DFT-PBEsol run on Bi₂CoNiO₆ (P4mm) finished: average volume per atom = 11 A^3/atom
GFN1-xTB (tight binding) run on Sn5GeSi4 (R3m) finished: average volume per atom = 28 A^3/atom